Calculated properties

TPSS predicts that MnRh2Ga [#139] has a computed band-gap energy of 0.0 eV.
PBEsol predicts that NaNi2Ga [P63/mmc] has an E_f of 0.0 eV atom⁻¹.
r2SCAN gives PbHg2S3 [#9] a mean Pb-site bond distance (CN = 4) of 2.833 Å.
evGW@r2SCAN predicts that PbSnS2 [#38] (under biaxial strain of -1% in the (001) plane) (remark: doubtful: the k-points may have missed a band edge, or a crossing of bands) has a computed lowest direct bandgap of 1.421 eV.
r2SCAN predicts that Al5N3PAs [#44] (under biaxial strain of +0.5% in the (010) plane) has an atomic volume of 14 Å³ per atom.
r2SCAN gives Al6P3AsSb2 [P3m1] a computed lowest direct bandgap of 0.983 eV.
PBEsol gives ordered Ba0.5Sr0.5Zr0.5Ti0.5O3 [#99] an atomic volume of 13 Å³ per atom.
PBEsol predicts that ordered K0.5Na2.5As [#71] has an atomic volume of 30 Å³ per atom.
HSE06 gives IrAsTe [#29] (-0.75% axial strain in the [010] direction) a computed band-gap energy of 1.4 eV.
PBEsol predicts that ordered PbS0.625Se0.375 [#12] (ordered C2/m structure with 38% unlike-atom pairs) has a total energy with respect to the Cm configuration with 42% unlike-atom pairs of -0.806 meV/atom.
PBEsol gives MgSiN2 [#8] (fixed MgGeN2 cell) a conduction-band effective mass of 0.28 mₑ.
PBEsol+SOC gives Na2OsCl6 [#148] (under biaxial strain of -0.5% in the (0001) plane) (remark: doubtful) a computed band-gap energy of 0.0 eV.